{"formula": "monoclinic Zr2Ta3Ga4", "sg": "P21/c, monoclinic", "xc": "DFT (r2SCAN)", "elastic constant (C46) [GPa]": 0.7}
{"formula": "rhombohedral La3ZrAl8", "sg": "R3m, rhombohedral", "xc": "DFT (r2SCAN)", "elastic constant (C11) [GPa]": 145, "elastic constant (C12) [GPa]": 42.3, "elastic constant (C13) [GPa]": 50.3, "elastic constant (C33) [GPa]": 134, "elastic constant (C44) [GPa]": 61.0, "elastic constant (C14) [GPa]": 8.9}